First-principles data

formula, symmetry, case, theory, remark, result
HF adsorbed on the α-cristobalite SiO2 (101) surface (4.9 single silanols nm⁻²), -, "not dissociated, surface concentration 0.61E14 cm-2", r2SCAN+rVV10, -, d_min(H···O) for F-H···O hydrogen bonds donated by the adsorbate 1.53 angstrom; largest adsorption-induced change in F-H bond length 0.052 angstrom
Cl-covered Si(001)-2×1 with rebonded SB steps, -, "reaction PH3(g) + Cl* → PH2* + HCl(g) (exchange with a surface group; the two bonds swap partners) at a surface Si atom that is rebonded to a step, 4.73 nm² cell", ωB97M-V//r2SCAN+rVV10, not checked against measurements; includes a rearrangement after desorption, desorption energy of the gas-phase product -0.08 eV
monolayer of MoS2, -, "one impact of a neutral 25 eV H atom, incident along the normal, aimed at a point 0.1 Å from the highest Mo atom, on a line that passes 1.77 Å from S at the top and 1.80 Å from S at the top, slab at 0 K", r2SCAN molecular dynamics, "not checked against measurements; one trajectory, not a mean", kinetic energy of the reflected hydrogen atom 23.96 eV; E_out/Ein for reflected H 95.8 %; angle between the outgoing direction of the reflected H and the surface normal 17 degrees; change in flight direction of the H projectile on reflection 163 degrees
the gas-phase dissociative ionization e⁻ + CH2FO → HCHO + F⁺ + 2 e⁻, -, parent molecule: fluoromethoxy radical, B2GP-PLYP-D3(BJ)//ωB97X-D3(BJ), not checked against measurements, thermochemical reaction threshold ΔE(0 K) 19.13 eV
m-hafnium dioxide, -, "iron incorporated on the hafnium sublattice (Fe_Hf), charge +2, spin 3, about C1 symmetry, nucleus: O with 1 Fe at 2.21 Å and 2 Hf at 2.22 to 2.26 Å, 2.21 Å from the atom with the most spin", r2SCAN on HSE06 geometries, "a lower, rearranged state exists; in a test radical the isotropic part was over 25% off the all-electron value", ¹⁷O hyperfine coupling (Axx + Ayy + Azz)/3 -25.7 MHz; uniaxial hyperfine constant b of the oxygen-17 nucleus (A∥ = a + 2b) -18.0 MHz
reactant complex of the gas-phase abstraction CuCl + SiH3 → Cu + SiH3Cl, -, calculated as a doublet, PW6B95-D3(BJ)//ωB97X-D3(BJ), not checked against measurements, relative enthalpy at 298 K (vs. separated reactants) -120.1 kJ mol⁻¹
reaction Rh(CH3NC(CH2)NCH3)(CO)2* → Rh(CO)2* + CH3NC(CH2)NCH3* on Si-terminated MnP-type RhSi(011) (axes b < a < c), -, -, harmonic transition-state theory on optB88-vdW//rev-vdW-DF2, the same calculation in rev-vdW-DF2 missed its lab check on barriers, "200 °C forward rate constant, log10(k/s⁻¹) 10.5; 300 °C forward rate constant, log10(k/s⁻¹) 11.0; 400 °C forward rate constant, log10(k/s⁻¹) 11.4; log10(k_rev/s⁻¹) at 300 °C, per site at unit coverages 7.9"
free pair of neutral xenon and thallium atoms, -, "lowest-energy state found, separate α and β spatial orbitals", scalar-relativistic r2SCAN, -, ⟨S**2⟩ at r = 0.9 Å 0.76; ⟨S**2⟩ at r = 1 Å 0.77; ⟨S**2⟩ at r = 1.1 Å 0.77; ⟨S**2⟩ at r = 1.2 Å 0.76; ⟨S**2⟩ at r = 1.3 Å 0.76; ⟨S**2⟩ at r = 1.4 Å 0.76
Sn2IrCa, "Cmcm, #63", "structure optimized with r2SCAN, axes chosen so that b > c > a", LAK, -, ⟨vF⟩ 6.85 ×10⁵ m/s
free-standing (111) slab of polar orthorhombic (Pca21) ZrO2 with 5 cation layers, -, "bulk polarization along c, N in place of O on the positive termination and H⁺ bound to the negative one, 1 of each per 46 Å² cell", r2SCAN+rVV10, not checked against measurements, surface stress along the 7.17 Å cell edge (tensile positive) 3.54 N/m; surface stress component perpendicular to the 7.17 Å axis (positive in tension) 2.96 N/m; magnitude of the surface stress fxy (x along the 7.17 Å cell edge) 0.18 N/m
6-atom Ta cluster on the bare α-Al2O3(0001) surface, -, energetically best arrangement flat on the substrate, r2SCAN+rVV10, the flat form isn't level, "min. d(Ta–Ta), intracluster 2.65 angstrom; d_min to surface O 2.16 angstrom; net Bader charge of the cluster 0.98 e; net spin magnetisation of the cluster by Hirshfeld partitioning 3.0 μB; adhesion energy relative to the free cluster frozen in its supported geometry (positive = bound) 13.88 eV"
the gas-phase dissociative electron attachment e⁻ + SeMe(NHMe) → Se(NHMe) + CH3⁻, -, -, CCSD(T)//ωB97X-D3(BJ), not checked against measurements, thermochemical reaction threshold ΔE(0 K) 2.24 eV
bare Mo(110), -, "C atom (in C2H6N; bonded to 3 H and N; one of 2 alike) of the adsorbed product of the step Hf(NMe2)4 → Hf(NMe2)3* + NMe2*, coverage 0.89 per nm²", r2SCAN ΔSCF on r2SCAN+rVV10 geometries, not checked against measurements; the product may have lower forms, "C 1s XPS chemical shift vs. C bonded to 3 H and N in tetrakis(dimethylamido)hafnium vapor with the work function of the adsorbate-free surface added -0.90 eV; initial-state contribution to ΔEB(C 1s), referred to the vacuum level by adding the adsorbate-free slab's work function, relative to the C site with one N and 3 H neighbors in Hf[N(CH3)2]4(g) 1.54 eV; final-state (screening) part of the C 1s shift (relative to C bonded to 3 H and N in gaseous Hf(NMe2)4, after adding the adsorbate-free surface's work function) -2.44 eV"
amorphous Ga-Zn oxide (Ga:Zn = 5:1), -, "O atom (bonded to 2 Ga; 2.78 Å from the defect) at an O vacancy holding two H (charge +2; as one H on metal and a hydroxyl; the missing O was bonded to 3 Ga; nearest metals Ga at 1.8 Å, Ga at 1.9 Å, Ga at 2.2 Å, Ga at 3.4 Å and Ga at 3.7 Å)", r2SCAN meta-GGA, "not checked against measurements; a learned potential made the glass; without the cell's charged background, about 0.2 eV higher per unit of positive charge; with the core hole its sign may differ", "initial-state chemical shift of the O 1s binding energy from its mean in the defect-free film -0.45 eV; ΔEB(O 1s, initial state) with respect to the same site in the defect-free cell 0.47 eV"
pristine β-Ga2O3(010), -, "reaction GaCl3(TMEDA)* + 3 H* (on O) → Ga vacancy holding 3 H + GaCl3(TMEDA)(g) (TMEDA = tetramethylethylenediamine) at a top Ga atom (originally bonded to 3 O), 1.37 nm² surface cell", ωB97M-V//r2SCAN+rVV10, "not checked against measurements; a state may be metastable; the surface is metastable, as it has a lower form", E_des of the etch product 3.00 eV
uncovered W(110) vs. NH2/NH-terminated amorphous Si3N4 (4.3 and 4.3 per nm² respectively), -, "initial uptake of TaCl5 after the inhibitor (dimethylamino)trimethylsilane (100 Pa; a layer with a one-molecule gap in each cell wherever it stays), gas-phase precursor at a pressure of 10 Pa", transition-state theory on rev-vdW-DF2//r2SCAN+rVV10 (no better than guessing on published processes), "this method missed its lab check on sticking probabilities; first steps on ideal surfaces, not a film's selectivity; one patch of a glass that a learned potential made; the slab has a lower form; this approach missed its lab check on selectivity; uptake on W(110) may be too high", "lg of the substrate-to-substrate uptake rate ratio, W(110) divided by Si3N4, T = 250 °C 0.0; lg of the substrate-to-substrate uptake rate ratio, W(110) divided by Si3N4, T = 400 °C 0.0; lg of the substrate-to-substrate uptake rate ratio, W(110) divided by Si3N4, T = 550 °C 0.4"
Fe single atom on suspended monolayer h-BN with a single V_N defect, -, "relaxed adsorption configuration, approached from below", r2SCAN+rVV10, -, Bader charge of Fe -0.10 e; μ_Fe (Hirshfeld) 1.42 μB; total magnetic moment 1 μB; shortest iron–boron distance 1.90 angstrom
the reaction BCl2* → BCl* + Cl* on Rh(211), -, -, RPBE//rev-vdW-DF2, not checked against measurements, ΔEr (each adsorbed species calculated separately) -1.38 eV
"Si0.5Ge0.5(100) passivated with OH on the Si end and H on the Ge end of every dimer, switching sides from one dimer to the next in the row", -, "surface Ge atom (bonded to H, 2 Ge and Si, and to Mo of the adsorbate; 1.7 Å below the adsorbate-free surface's top heavy atom) beside reacted MoO2Cl2 (split into Cl2MoO (on Ge and H) and O (on Ge and Si)), areal coverage of 0.82 per square nanometer", r2SCAN ΔSCF on r2SCAN+rVV10 geometries, "its lab check passed, but had no case like this; one random arrangement of the alloy; a 3p hole stands in for the 3d one; other products may be lower", "EB(Ge 3d5/2) (adsorbate-free surface E_vac = 0, calibrated to one experimental line) 33.45 eV; Ge 3d5/2 binding energy shift relative to the substrate peak 0.13 eV; initial-state component of the Ge 3d5/2 binding energy shift with respect to the substrate line 0.07 eV; final-state contribution to the Ge 3d5/2 core-level shift relative to the substrate peak 0.06 eV"
an isolated pair of neutral H and Re atoms, -, "lowest electronic state found, relative to the separate atoms", scalar-relativistic Hartree-Fock, not checked against measurements, interaction energy at a separation of 0.3 Å 504.7 eV; interaction energy at a separation of 0.35 Å 347.9 eV; interaction energy at a separation of 0.4 Å 247.8 eV
post-reaction complex for the gas-phase ligand metathesis SiH2I2 + Al(C2H5)3 → SiHI2CH2CH3 + AlH(C2H5)2, -, singlet state, ωB97X-D3(BJ), -, S − S(separated reactants) at 298 K and 1 bar -178.7 J/(mol K); internuclear distance R(I–Al) of the additional bond between the two reactant fragments 2.84 angstrom; Mayer bond order of the extra iodine–aluminum bond connecting the two reactant fragments 0.35; sum of Hirshfeld charges on the atoms of the first reactant 0.08 e
bare Ta(110), -, "ordered monolayer of the phosphonic acid C12H27O3P (R-PO(OH)2 → RPO3H* + ½ H2, R = dodecyl), 3.72 molecules per nm², 2 per cell", r2SCAN+rVV10 on rev-vdW-DF2 geometries, not checked against measurements, "per-molecule reaction energy ΔEr (from the uncoated surface and gaseous reactant, ΔEr < 0 favorable) -4.05 eV; φ (uncoated substrate) 5.00 eV"
rutile (titania), -, "calcium incorporated on the titanium sublattice (Ca_Ti), μi = μi(pure element) for every species", rev-vdW-DF2 with HSE06 band edges, not checked against measurements, energy of defect formation with the Fermi level at the gap centre 2.93 eV; equilibrium charge state for a mid-gap Fermi level -2 e
vanadium disilicide, "P6_222, #180", Si-rich by 0.2 at.%, PBEsol + transition-state theory with r2SCAN vibrations, the same calculation in r2SCAN missed its lab check on diffusion in compounds; leaves out a mechanism that could be faster; a lower path may exist, activation energy for net-transport (non-tracer) diffusion of Si along the c axis at 300 °C 3.99 eV; log10 of the mass-transport (non-tracer) diffusion coefficient of Si along the c axis in cm²/s at 100 °C -53.2; log10 of the mass-transport (non-tracer) diffusion coefficient of Si along the c axis in cm²/s at 300 °C -34.5; log10 of the mass-transport (non-tracer) diffusion coefficient of Si along the c axis in cm²/s at 400 °C -29.3
adsorbed cyclic CH2CH2CH2CH2CH2 on the CoAl(110) surface exposing both Al and Co, -, -, RPBE//rev-vdW-DF2, the same calculation in rev-vdW-DF2 missed its lab check, ΔE_ads (negative for stable adsorption) 0.34 eV; E_form using CH4 gas and H2 gas as references 4.44 eV
H2* dissociation to 2 H* on Ir(211), -, -, harmonic transition-state theory on r2SCAN+rVV10//rev-vdW-DF2, the same calculation in rev-vdW-DF2 missed its lab check on barriers; it probably has a faster way to split; the saddle is mainly another motion than the bond's breaking, "200 °C forward rate constant, log10(k/s⁻¹) 11.0; 300 °C forward rate constant, log10(k/s⁻¹) 11.0; 400 °C forward rate constant, log10(k/s⁻¹) 11.0; log10(k_rev/s⁻¹) at 300 °C, per site at unit coverages -1.4; log10 of the probability of reaction per surface impingement from the gas at 300 °C -0.6"
gaseous pivalic acid (tBuCOOH), -, "C atom (bonded to 4 C), molecule in isolation", r2SCAN ΔSCF on r2SCAN+rVV10 geometries, -, carbon 1s ionisation energy referred to the vacuum level and calibrated against one measured line 291.30 eV; C 1s CLS relative to C coordinated to 4 H in an isolated CH4 molecule 0.46 eV; initial-state contribution to the C 1s core-level shift relative to C bonded to 4 H in gas-phase CH4 1.53 eV; screening term in ΔEB(C 1s) relative to C bound to 4 H in CH4(g) -1.07 eV
Cu on W's site in amorphous W50Si20N30, -, mean over sites, RPBE on r2SCAN geometries, not checked against measurements; a learned potential made the glass; the glass settled further at some sites, substitutional formation energy referenced to bulk Cu and bulk W 0.96 eV
AlN(0001) with 75% NH2 and 25% NH3 on the top-layer Al sites, -, "C atom (in CHO2, which has no bond to the surface; bonded to H and 2 O) of reacted HCOOH (split into CHO2 (with no bond to the surface) and H (on N)), areal coverage of 1.00 per square nanometer", r2SCAN ΔSCF on r2SCAN+rVV10 geometries, not checked against measurements; the slab has an unscreened polarization field; other products may be lower, "EB(C 1s) − EB(C 1s of gaseous HCOOH, site bonded to H and 2 O) -4.08 eV; initial-state part of the C 1s shift (relative to C bonded to H and 2 O in gaseous HCOOH) -2.40 eV; final-state (screening) part of the C 1s shift (relative to C bonded to H and 2 O in gaseous HCOOH) -1.68 eV"
gaseous PHF, -, name: fluorohydridophosphorus, ωB97M-V//ωB97X-D3(BJ), -, P 3p component of the MO hosting the attached electron after geometry relaxation of the anion 91 %; F 2p component of the MO hosting the attached electron after geometry relaxation of the anion 6 %; r_rms of the extra electron's orbital in the relaxed anion 1.7 angstrom
free-standing (110) slab of polar orthorhombic (Pca21) Hf0.5Zr0.5O2 with 8 cation layers, -, "1 NH3 adsorbed for every 37 Å² of each face, alternately stacked Hf and Zr planes, polar direction parallel to c", r2SCAN+rVV10, not checked against measurements; sensitive to the arrangement of H; the k-mesh can miss a band edge, VBM depth below the mean vacuum level of the two faces 5.99 eV; E_vac − E_CBM averaged over both faces 1.61 eV; computed electronic band gap (counting any surface states) 4.38 eV
gallium(III) nitride, -, "nitrogen interstitial (N_i), overall spin moment 1 μB when the defect charge is +2, 2 μB when it is +1", HISS + one-dimensional multiphonon theory with HSE06 coupling, "such values missed their lab check badly, and real capture can be far faster", direct MPE hole capture cross section at 300 K (initial charge +1) 1.4e-18 cm²